SnF(OH)₅²⁻ (aq), octahedral, singlet; ωB97M-V/SMD//B3LYP-D4 with no outer waters; intrinsic atomic orbital partial charge on tin: 1.94 e; net charge on the F ligand from IAO population analysis: -0.73 e; average net charge per OH⁻ ligand from IAO population analysis: -0.64 e; intrinsic atomic orbital (IAO) charge of the most positive hydrogen: 0.375 e
SnCl₂(OH)₂²⁻ (aq), seesaw, singlet; ωB97M-V/SMD//B3LYP-D4 with no outer waters; intrinsic atomic orbital partial charge on tin: 0.86 e; IAO atomic charge averaged over the Cl ligands: -0.76 e; average net charge per OH⁻ ligand from IAO population analysis: -0.67 e; intrinsic atomic orbital (IAO) charge of the most positive hydrogen: 0.359 e
dication [Sn(NH₃)₄]²⁺ in water, distorted seesaw, singlet; ωB97M-V/SMD//B3LYP-D4 with no outer waters; intrinsic atomic orbital partial charge on tin: 1.06 e; average ammine ligand charge (IAO): 0.24 e; intrinsic atomic orbital (IAO) charge of the most positive hydrogen: 0.350 e